Simulation summary

compound; space group; functional; remark; mixing enthalpy with respect to Amm2 Cu4Mg2SiGeS8 and Amm2 Cu4Mg2SiGeSe8 [meV/atom]
Cu4Mg2SiGeSe3S5; Cm; SCAN; doubtful: it includes the strain energy of another functional's geometry; 5.818